First-principles data

HBr adsorbed on amorphous InGaZnO4 with 6.9 OH per nm², coverage 0.86 per nm², reacted: split into Br (on Ga) and H (on O), 1 Br-H bond opened by r²SCAN+rVV10 (remark: not checked against measurements; one small patch, and a learned potential made the glass; the surface is metastable, as it has a lower form; other products may be lower) → reactive adsorption energy from the gas (negative if exothermic) -2.05 eV